Relaxed structures from a DFT study of Be on Al's site at the Al core of the 30° Shockley partial in AlSb (F-43m)

They can include metastable forms and reference structures, such as a clean host or a free molecule. Learned potentials proposed many of the starting structures, and made any amorphous part.

The defect in the dipole's cell (Al287BeSb288, charge -1), relaxed in r2SCAN:
576
Lattice="23.3494 -21.4254 1.0394 22.1577 21.4254 -0.9375 0 0 17.4789" pbc="T T T"
Sb 13.609 10.243 -0.397
Al 16.149 11.129 -0.263
Al 31.302 11.154 -0.314
Sb 18.727 6.684 -0.21
Sb 26.314 6.678 -0.165
Al 21.253 7.568 -0.17
Al 28.825 7.573 -0.224
Sb 21.23 10.243 -0.187
Sb 28.795 10.241 -0.23
Al 23.755 11.134 -0.178
Sb 16.176 13.814 -0.238
Al 18.716 14.699 -0.156
Al 26.284 14.707 -0.169
Sb 23.876 3.111 -0.081
Al 18.789 4.007 -0.137
Al 26.385 4.006 -0.103
Sb 23.762 13.809 -0.142
Sb 18.777 17.378 -0.067
Sb 26.319 17.381 -0.088
Al 16.518 0.437 0.038
Al 21.319 18.283 -0.034
Sb 14.046 -0.469 0.064
Al 24.026 0.44 0.058
Al 14.11 -3.144 0.277
Al 29.284 -3.113 0.273
Sb 31.911 -7.563 0.427
Sb 34.461 -3.915 0.424
Al 11.686 -6.809 0.504
Al 34.44 -6.622 0.529
Sb 11.672 -4.182 0.508
Sb 9.144 -7.619 0.659
Al 6.676 -3.122 0.798
Al 37.018 -3.063 0.867
Sb 6.757 -0.439 1.009
Al 4.29 0.466 1.056
Sb 44.846 -0.461 1.18
Sb 37.152 -0.385 1.218
Al 42.357 0.454 1.234
Sb 4.61 3.135 1.327
Al 7.189 3.988 1.416
Sb 7.24 6.678 1.505
Al 37.579 4.093 1.575
Sb 37.624 6.747 1.643
Be 35.094 0.741 1.737
Al 9.793 7.535 1.697
Sb 12.429 3.055 1.82
Sb 35.117 3.136 1.798
Al 32.596 7.616 1.821
Sb 32.577 10.275 1.846
Al 12.341 11.163 1.763
Al 14.952 3.987 1.948
Sb 14.907 6.672 1.867
Sb 17.426 10.246 1.935
Al 30.147 4.024 2.005
Sb 22.527 6.677 2.023
Sb 30.097 6.694 1.954
Al 17.439 7.564 1.96
Al 25.045 7.567 2.016
Sb 25.014 10.238 2.003
Al 19.959 11.131 1.995
Al 27.532 11.129 1.963
Sb 19.977 13.809 2.029
Sb 27.527 13.796 1.998
Sb 20.079 3.117 2.068
Sb 27.654 3.11 2.087
Al 22.595 4.004 2.088
Al 22.507 14.703 2.052
Sb 22.559 17.378 2.14
Al 25.088 18.288 2.121
Sb 10.366 -0.653 2.173
Sb 25.332 -0.453 2.242
Sb 33.016 -0.365 2.247
Al 12.752 0.407 2.227
Al 20.248 0.446 2.231
Al 27.845 0.44 2.214
Sb 17.751 -0.45 2.258
Sb 20.395 -18.292 2.387
Al 22.921 -17.386 2.359
Sb 22.994 -14.709 2.441
Sb 22.938 -4.009 2.379
Al 17.872 -3.121 2.392
Al 25.458 -3.125 2.39
Al 17.98 -13.798 2.496
Al 25.526 -13.818 2.457
Sb 17.981 -11.13 2.528
Sb 25.553 -11.138 2.486
Al 28.088 -10.253 2.538
Al 20.499 -10.241 2.482
Sb 20.476 -7.57 2.464
Sb 28.087 -7.569 2.508
Al 15.423 -6.695 2.535
Al 22.996 -6.683 2.452
Sb 15.373 -4.025 2.467
Sb 30.601 -3.985 2.493
Al 33.13 -3.038 2.548
Al 30.622 -6.673 2.588
Sb 33.164 -11.187 2.691
Al 12.943 -10.284 2.665
Sb 12.931 -7.632 2.692
Sb 35.709 -7.56 2.747
Al 10.402 -3.229 2.671
Al 7.883 -6.735 2.86
Sb 7.892 -4.081 2.938
Al 38.254 -6.697 2.971
Sb 38.301 -4.008 3.047
Al 40.864 -3.138 3.159
Sb 3.056 -0.454 3.234
Al 8.181 0.421 3.176
Al 0.571 0.459 3.292
Sb 41.038 -0.455 3.381
Al 38.551 0.493 3.376
Sb 8.49 3.079 3.6
Sb 38.797 3.151 3.728
Al 36.375 7.617 3.85
Al 11.072 3.902 3.938
Al 33.849 4.104 3.944
Sb 11.072 6.612 3.912
Sb 33.856 6.756 3.995
Al 13.605 7.545 4.028
Sb 13.61 10.245 3.973
Al 31.312 11.152 4.045
Al 28.827 7.581 4.142
Sb 28.799 10.249 4.137
Al 16.146 11.139 4.106
Sb 16.167 13.828 4.13
Sb 16.262 3.107 4.171
Sb 31.393 3.143 4.205
Al 18.786 4.001 4.233
Sb 18.725 6.679 4.16
Sb 26.317 6.679 4.2
Al 21.252 7.565 4.2
Sb 21.23 10.241 4.181
Al 23.755 11.133 4.192
Sb 23.766 13.808 4.226
Al 18.71 14.704 4.213
Al 26.289 14.707 4.199
Al 31.593 0.481 4.34
Sb 23.874 3.112 4.283
Al 26.381 4.007 4.26
Sb 18.764 17.385 4.302
Sb 26.334 17.381 4.28
Al 21.307 18.285 4.335
Sb 29.102 -0.456 4.432
Sb 21.539 -0.45 4.417
Al 16.453 0.437 4.421
Al 24.041 0.441 4.405
Sb 24.16 -18.288 4.536
Sb 13.956 -0.471 4.473
Al 19.159 -17.382 4.587
Al 26.706 -17.391 4.557
Sb 26.781 -14.711 4.643
Al 21.739 -13.814 4.633
Sb 24.267 -7.573 4.645
Al 19.207 -6.685 4.648
Sb 19.149 -4.014 4.578
Sb 26.745 -4.014 4.598
Al 21.657 -3.121 4.551
Al 29.274 -3.126 4.641
Sb 19.216 -14.707 4.668
Al 29.326 -13.837 4.718
Sb 21.756 -11.138 4.665
Sb 29.358 -11.149 4.736
Al 24.282 -10.25 4.667
Al 16.72 -10.246 4.723
Sb 16.696 -7.579 4.71
Al 26.796 -6.692 4.677
Al 14.1 -3.14 4.65
Sb 14.212 -11.156 4.825
Sb 31.909 -7.568 4.799
Sb 34.458 -3.931 4.802
Al 31.899 -10.267 4.853
Al 11.656 -6.721 4.875
Al 34.443 -6.641 4.904
Sb 11.617 -4.059 4.881
Sb 9.143 -7.614 5.024
Al 6.702 -3.141 5.163
Al 37.025 -3.138 5.243
Sb 6.86 -0.462 5.333
Al 4.371 0.455 5.404
Sb 44.783 -0.455 5.549
Sb 37.326 -0.458 5.589
Al 42.282 0.458 5.604
Sb 4.626 3.129 5.691
Al 7.198 3.991 5.774
Sb 7.244 6.678 5.868
Al 37.629 4.104 5.955
Sb 37.627 6.757 6.023
Al 35.07 0.726 6.129
Al 9.796 7.533 6.066
Al 12.341 11.16 6.135
Sb 12.41 3.051 6.191
Sb 35.092 3.327 6.177
Sb 14.902 6.664 6.239
Al 32.587 7.619 6.198
Sb 32.574 10.277 6.213
Al 14.944 3.975 6.322
Sb 30.087 6.702 6.325
Al 17.436 7.56 6.329
Sb 17.425 10.243 6.299
Al 27.532 11.127 6.333
Sb 20.083 3.117 6.437
Al 30.124 4.036 6.383
Sb 22.529 6.676 6.391
Al 25.047 7.565 6.385
Sb 25.015 10.236 6.372
Al 19.959 11.129 6.362
Sb 19.978 13.808 6.392
Sb 27.526 13.794 6.371
Al 22.509 14.703 6.417
Sb 27.637 3.113 6.455
Al 22.599 4.003 6.458
Sb 22.562 17.379 6.5
Al 25.091 18.29 6.482
Sb 17.769 -0.452 6.598
Sb 25.295 -0.458 6.611
Sb 32.802 -0.461 6.618
Al 12.647 0.403 6.639
Al 20.263 0.446 6.584
Al 27.794 0.443 6.587
Al 22.909 -17.389 6.73
Sb 20.377 -18.293 6.761
Sb 22.985 -14.712 6.812
Al 25.518 -13.82 6.828
Sb 20.473 -7.57 6.837
Al 22.992 -6.686 6.822
Sb 15.377 -4.03 6.829
Sb 22.93 -4.013 6.75
Al 17.875 -3.124 6.753
Al 25.449 -3.129 6.761
Al 17.985 -13.792 6.87
Sb 17.98 -11.125 6.901
Sb 25.546 -11.142 6.856
Al 28.082 -10.262 6.91
Al 20.498 -10.241 6.854
Sb 28.076 -7.58 6.879
Al 15.427 -6.698 6.898
Sb 30.573 -4.009 6.869
Al 33.117 -3.127 6.946
Al 12.941 -10.285 7.017
Sb 12.931 -7.633 7.022
Al 30.611 -6.694 6.962
Sb 33.165 -11.189 7.062
Sb 35.708 -7.564 7.125
Al 10.394 -3.234 7.131
Al 7.881 -6.74 7.231
Sb 7.883 -4.086 7.325
Al 38.252 -6.697 7.352
Sb 38.293 -4.006 7.452
Al 40.858 -3.136 7.536
Sb 10.421 -0.644 7.568
Sb 3.076 -0.451 7.562
Al 8.049 0.445 7.58
Al 0.587 0.459 7.622
Sb 41.005 -0.453 7.781
Al 38.507 0.491 7.9
Sb 8.467 3.091 7.974
Sb 38.779 3.155 8.132
Al 36.367 7.626 8.233
Al 11.063 3.894 8.315
Sb 11.067 6.606 8.285
Sb 13.61 10.241 8.344
Al 33.821 4.118 8.417
Sb 33.844 6.771 8.376
Al 13.601 7.541 8.398
Al 31.303 11.152 8.412
Sb 16.272 3.105 8.54
Sb 18.728 6.683 8.528
Al 28.823 7.575 8.521
Sb 28.795 10.242 8.509
Al 16.149 11.129 8.474
Sb 16.177 13.815 8.497
Sb 31.367 3.146 8.571
Al 18.791 4.006 8.602
Al 26.38 4.005 8.641
Sb 26.313 6.677 8.572
Al 21.255 7.566 8.569
Sb 21.231 10.243 8.55
Al 23.756 11.133 8.561
Sb 23.762 13.808 8.596
Al 18.718 14.699 8.578
Al 26.284 14.707 8.568
Sb 26.319 17.38 8.649
Sb 23.873 3.11 8.657
Sb 18.78 17.377 8.664
Al 21.32 18.284 8.699
Sb 14.049 -0.469 8.804
Sb 29.037 -0.463 8.794
Sb 21.518 -0.45 8.793
Al 16.522 0.437 8.778
Al 24.023 0.439 8.785
Al 31.507 0.488 8.761
Sb 24.165 -18.29 8.898
Al 26.711 -17.393 8.918
Sb 19.14 -4.011 8.949
Al 21.651 -3.121 8.923
Al 19.147 -17.384 8.966
Sb 19.211 -14.709 9.043
Sb 26.782 -14.714 9.008
Al 21.735 -13.817 9.006
Sb 21.753 -11.141 9.035
Al 24.279 -10.254 9.038
Sb 24.262 -7.578 9.015
Al 19.201 -6.683 9.02
Al 26.789 -6.698 9.049
Sb 26.732 -4.021 8.968
Al 14.111 -3.144 9.016
Al 29.257 -3.13 9.02
Al 29.329 -13.844 9.087
Sb 29.357 -11.156 9.106
Al 16.714 -10.244 9.096
Sb 16.688 -7.576 9.082
Sb 14.201 -11.14 9.197
Al 31.897 -10.27 9.224
Sb 31.906 -7.572 9.173
Al 11.686 -6.81 9.242
Sb 11.673 -4.183 9.246
Sb 34.463 -3.933 9.198
Al 34.44 -6.641 9.28
Sb 9.145 -7.621 9.391
Al 6.676 -3.123 9.536
Al 37.023 -3.066 9.641
Sb 6.757 -0.44 9.745
Al 4.289 0.466 9.788
Sb 44.843 -0.458 9.897
Al 42.353 0.456 9.947
Sb 37.158 -0.395 10.055
Sb 4.611 3.134 10.064
Al 7.189 3.987 10.155
Sb 7.24 6.676 10.245
Al 37.573 4.096 10.356
Sb 37.622 6.751 10.397
Al 9.793 7.533 10.437
Al 12.342 11.158 10.505
Sb 12.43 3.054 10.559
Sb 35.067 3.271 10.569
Sb 14.908 6.671 10.607
Al 32.575 7.649 10.572
Sb 32.569 10.3 10.584
Al 14.954 3.986 10.688
Sb 30.089 6.694 10.7
Al 17.44 7.564 10.698
Sb 17.427 10.245 10.672
Sb 25.016 10.237 10.743
Al 19.96 11.131 10.732
Al 27.533 11.13 10.704
Sb 27.527 13.797 10.738
Sb 20.081 3.116 10.809
Sb 27.645 3.113 10.834
Al 22.598 4.002 10.832
Al 30.142 4.023 10.785
Sb 22.529 6.676 10.763
Al 25.047 7.565 10.759
Sb 19.977 13.809 10.765
Al 22.508 14.703 10.789
Sb 10.366 -0.653 10.915
Sb 32.729 -0.457 10.93
Sb 22.558 17.379 10.875
Al 25.087 18.288 10.857
Sb 25.291 -0.459 10.986
Sb 17.758 -0.449 10.998
Al 12.752 0.406 10.966
Al 20.256 0.446 10.973
Al 27.787 0.443 10.976
Sb 20.39 -18.293 11.125
Al 22.917 -17.389 11.095
Sb 22.928 -4.014 11.119
Al 17.874 -3.12 11.131
Al 25.446 -3.13 11.134
Sb 22.99 -14.713 11.18
Al 17.977 -13.794 11.243
Al 25.522 -13.824 11.196
Sb 25.545 -11.146 11.226
Al 20.497 -10.242 11.223
Sb 20.472 -7.571 11.204
Sb 28.069 -7.587 11.249
Al 22.99 -6.686 11.192
Sb 15.375 -4.023 11.207
Sb 30.556 -4.019 11.24
Sb 17.979 -11.127 11.27
Al 28.079 -10.267 11.279
Al 15.424 -6.692 11.275
Al 30.601 -6.699 11.333
Al 33.078 -3.089 11.303
Sb 33.164 -11.19 11.432
Al 12.942 -10.279 11.408
Sb 12.931 -7.628 11.432
Al 10.402 -3.229 11.409
Al 35.044 0.73 11.371
Sb 35.714 -7.566 11.493
Al 7.884 -6.739 11.597
Al 38.262 -6.705 11.712
Sb 7.892 -4.083 11.676
Sb 38.321 -4.022 11.796
Al 40.884 -3.143 11.899
Al 8.177 0.42 11.915
Sb 3.055 -0.454 11.965
Al 0.571 0.46 12.018
Sb 41.129 -0.471 12.119
Al 38.641 0.414 12.193
Sb 8.489 3.077 12.34
Sb 38.8 3.107 12.477
Al 36.368 7.629 12.602
Al 11.071 3.901 12.677
Sb 11.071 6.611 12.652
Sb 33.831 6.83 12.749
Sb 13.611 10.242 12.714
Al 33.865 4.194 12.77
Al 13.605 7.543 12.768
Al 16.149 11.133 12.846
Al 31.309 11.158 12.794
Sb 16.263 3.107 12.911
Sb 31.427 3.116 12.945
Sb 18.726 6.679 12.899
Sb 26.318 6.679 12.945
Al 21.253 7.565 12.94
Al 28.829 7.581 12.892
Sb 21.23 10.242 12.921
Sb 28.798 10.249 12.88
Al 23.756 11.134 12.931
Sb 16.173 13.819 12.871
Al 26.289 14.708 12.938
Sb 23.877 3.112 13.03
Al 18.787 4.002 12.974
Al 26.384 4.006 13.014
Sb 23.765 13.809 12.965
Al 18.714 14.699 12.953
Sb 18.774 17.376 13.045
Sb 26.331 17.383 13.019
Al 31.524 0.424 13.142
Al 21.313 18.284 13.075
Sb 13.958 -0.47 13.213
Sb 29.03 -0.459 13.188
Sb 21.54 -0.448 13.167
Al 16.456 0.438 13.16
Al 24.042 0.442 13.167
Sb 24.16 -18.288 13.272
Al 19.145 -17.39 13.328
Al 26.706 -17.392 13.294
Sb 19.149 -4.012 13.319
Sb 26.731 -4.023 13.34
Al 21.658 -3.12 13.295
Sb 19.216 -14.713 13.408
Sb 26.782 -14.712 13.382
Al 21.737 -13.818 13.373
Sb 21.753 -11.141 13.405
Al 24.279 -10.254 13.407
Sb 24.261 -7.578 13.386
Al 19.209 -6.682 13.39
Al 26.788 -6.698 13.419
Al 14.101 -3.139 13.39
Al 29.252 -3.124 13.391
Al 29.327 -13.836 13.458
Sb 29.359 -11.149 13.476
Al 16.722 -10.239 13.465
Sb 16.698 -7.573 13.45
Sb 31.914 -7.565 13.539
Sb 34.479 -3.911 13.538
Sb 14.216 -11.145 13.568
Al 31.901 -10.264 13.593
Al 11.656 -6.718 13.615
Al 34.446 -6.621 13.639
Sb 11.618 -4.057 13.62
Sb 9.142 -7.609 13.766
Al 6.7 -3.143 13.902
Al 37.065 -3.103 13.982
Al 35.116 0.725 13.995
Sb 6.854 -0.463 14.071
Al 4.364 0.455 14.143
Sb 44.821 -0.459 14.291
Al 42.333 0.455 14.349
Sb 37.436 -0.473 14.403
Sb 4.623 3.129 14.43
Al 7.196 3.99 14.513
Sb 7.244 6.679 14.608
Al 37.61 4.092 14.683
Sb 37.636 6.75 14.757
Al 9.796 7.535 14.805
Sb 12.409 3.051 14.93
Sb 35.122 3.244 14.889
Al 12.341 11.165 14.873
Sb 14.902 6.663 14.979
Al 32.582 7.639 14.964
Sb 17.426 10.242 15.041
Sb 32.571 10.293 14.968
Al 14.943 3.975 15.062
Al 30.156 4.017 15.114
Sb 22.529 6.678 15.132
Sb 30.093 6.69 15.068
Al 17.436 7.56 15.069
Al 25.047 7.566 15.127
Sb 25.014 10.238 15.113
Al 19.959 11.129 15.103
Al 27.532 11.129 15.075
Sb 19.979 13.807 15.136
Sb 27.524 13.796 15.111
Sb 20.082 3.118 15.178
Sb 27.656 3.113 15.204
Al 22.598 4.004 15.201
Al 22.509 14.703 15.159
Sb 22.562 17.379 15.244
Al 25.091 18.291 15.225
Sb 17.769 -0.451 15.341
Sb 32.98 -0.38 15.279
Al 20.262 0.448 15.33
Sb 25.308 -0.454 15.377
Al 12.646 0.403 15.377
Al 27.813 0.443 15.372
Sb 20.386 -18.292 15.495
Al 22.913 -17.387 15.468
Sb 22.933 -4.01 15.494
Al 17.875 -3.122 15.495
Al 25.451 -3.126 15.507
Sb 22.991 -14.71 15.551
Al 17.985 -13.79 15.606
Al 25.522 -13.817 15.567
Sb 17.984 -11.123 15.64
Sb 25.55 -11.138 15.595
Al 28.086 -10.256 15.649
Al 20.501 -10.239 15.594
Sb 20.475 -7.568 15.578
Sb 28.084 -7.573 15.617
Al 15.427 -6.695 15.639
Al 22.994 -6.683 15.564
Sb 15.377 -4.027 15.57
Sb 30.593 -3.989 15.598
Al 33.121 -3.04 15.646
Al 30.618 -6.675 15.695
Sb 33.166 -11.188 15.802
Al 12.941 -10.279 15.759
Sb 12.931 -7.628 15.763
Sb 35.71 -7.558 15.859
Al 10.393 -3.234 15.871
Al 7.881 -6.74 15.975
Al 38.257 -6.703 16.092
Sb 7.882 -4.086 16.066
Sb 38.308 -4.021 16.185
Al 40.869 -3.138 16.277
Sb 10.417 -0.644 16.305
Sb 3.079 -0.451 16.31
Al 8.045 0.445 16.319
Al 0.592 0.459 16.378
Sb 41.081 -0.462 16.528
Al 38.599 0.477 16.624
Sb 8.465 3.09 16.713
Sb 38.803 3.15 16.85
Sb 11.066 6.606 17.024
Al 36.372 7.628 16.958
Al 11.062 3.894 17.054
Al 33.889 4.07 17.118
Sb 33.866 6.735 17.108
Al 13.6 7.543 17.137
Sb 16.27 3.106 17.279
Sb 31.415 3.138 17.305
Sb 21.521 -0.448 17.54
Sb 29.17 -0.441 17.541
Al 31.693 0.481 17.482
Sb 24.166 -18.288 17.639
Al 19.157 -17.38 17.7
Al 26.711 -17.392 17.659
Sb 26.784 -14.712 17.748
Al 21.741 -13.812 17.744
Sb 19.142 -4.01 17.69
Sb 26.755 -4.007 17.707
Al 21.652 -3.12 17.664
Sb 19.221 -14.705 17.778
Al 29.33 -13.841 17.826
Sb 29.36 -11.151 17.845
Sb 21.76 -11.136 17.775
Al 16.716 -10.243 17.833
Al 24.285 -10.247 17.777
Sb 16.69 -7.575 17.822
Sb 24.273 -7.57 17.755
Al 19.202 -6.681 17.76
Al 26.802 -6.685 17.787
Sb 14.204 -11.139 17.933
Al 31.899 -10.263 17.961
